When the reaction Si-CH3 + CH3OH → Si-OCH3 + CH4 of one molecule with one Si-CH3 bond in a-SiCN:H with 39 at.% H (modeled as Si36N22C28H54) (at one 1.86 Å bond picked as typical, with the attacked Si bonded to 3 N and 1 C, and the leaving C to 3 H and 1 Si at angles of 109°, 112° and 113° to the bond) is calculated with PBE0-D3(BJ) on r²SCAN+rVV10 geometries (remark: the glass is a bond-switching model), the calculated supercell bandgap at the Γ point prior to insertion of the molecule is 5.49 eV, the calculated HOMO–LUMO gap of the reactant-complex cell at Γ is 5.52 eV, the calculated gamma-point energy gap of the simulation cell at the TS geometry is 5.50 eV and the calculated Γ-point band gap of the product supercell is 5.53 eV. When the CH2F2 adsorbate on Ir(211) is calculated with rev-vdW-DF2 (remark: this method missed its lab check), the binding energy to the surface (negative if bound) is -0.28 eV and the formation energy referenced to gas-phase HF, CH4 and H2 is 1.42 eV. We ran transition-state theory on HSE06-D3(BJ)//r²SCAN+rVV10 on the reaction SiHCl3(g) → SiHCl2* + Cl* (dissociative adsorption; SiHCl2 goes to the Ge atom and Cl to the Si atom) at the two atoms of one dimer (bare Si and bare Ge) on Si0.75Ge0.25(001)-(2×1) with H background coverage around the reaction site, fully strained to Si (−1.0%) (2.36 nm² cell) (remark: r2SCAN+rVV10 missed its lab check on barriers; one random arrangement of the alloy) and found that its log rate (base 10, s⁻¹ per free site) with the gas at 1 Torr as the initial state, at 400 °C is 2.7, its log rate (base 10, s⁻¹ per free site) with the gas at 1 Torr as the initial state, at 600 °C is 2.4, its log rate (base 10, s⁻¹ per free site) with the gas at 1 Torr as the initial state, at 800 °C is 2.2, its log rate (base 10, s⁻¹ per free site) with the gas at 1 Torr as the initial state, at 1000 °C is 2.1, its base-10 logarithm of the rate constant (s⁻¹) at 400 °C, with the adsorbed state as the initial state is 10.0 and its base-10 logarithm of the rate constant (s⁻¹) at 600 °C, with the adsorbed state as the initial state is 10.3. When tricarbonyl(cycloheptatriene)molybdenum adsorbed on a full inhibitor layer of acetic acid (bound by AcOH + OH* → C2H3O2* + H2O; 5.4 per nm²) on amorphous Al2O3 with 7.2×10¹⁴ OH/cm² (1.11 nm² cell) is calculated with transition-state theory on ωB97M-V//r²SCAN+rVV10 (remark: not checked against measurements; one patch of a glass that a learned potential made; the reference layer relaxed to a lower form; the slab has a lower form; with estimated vibrations), the Arrhenius parameter E_a of molecular desorption at 250 °C is 0.69 eV, the log10(k_des/s⁻¹) for molecular desorption at 150 °C is 9.7, the log10(k_des/s⁻¹) for molecular desorption at 250 °C is 11.3 and the log10(k_des/s⁻¹) for molecular desorption at 350 °C is 12.4.